Computed values

TlBiF4 in P-421m | PBE | volume: 22.6 Å³ per atom
W2MoVS8 in Pmm2, Sb substituting for W (site 1 of 2), 1 in 4 | PBE+D3(BJ) | lattice constant a: 3.228 Å | lattice constant b: 11.76 Å | lattice constant c: 5.601 Å | mean distance from the doped site to its 6 nearest neighbours: 2.544 Å | change in volume per atom: 4.041 %
Hg$_{2}$Mg$_{2}$S$_{3}$Se in R3m, (11-20) surface plane, thickness t = 4.2 Å | r2SCAN | ionization potential: 6.29 eV
hcp silver in P6$_{3}$/mmc, (11-20) surface plane, thickness t = 5.7 Å | PBE (remark: doubtful: it includes the strain energy of another functional's geometry) | surface energy: 0.90 J/m² [observed: Ag (Fm-3m): mean surface energy = 1.14 J/m² (crystal-vapor)]
MoTiN$_{2}$ in P-3m1, (10-10) surface plane, thickness t = 9.8 Å | PBEsol | density of states within about 0.2 eV of the Fermi level: 0.469 states/eV per atom
RuNiCo$_{6}$Si$_{16}$ in Fm-3m | PBEsol | energy of formation: -0.52 eV per atom
Mo$_{2}$W$_{5}$ in C2/m, (110) surface plane, thickness t = 8.6 Å | vdW-DF-C09 | work function: 4.26 eV
CdGaInO$_{4}$ in R3m | PBE | calculated widest gap near the Fermi level: 0.757 eV | calculated gap between filled and empty levels: 0.757 eV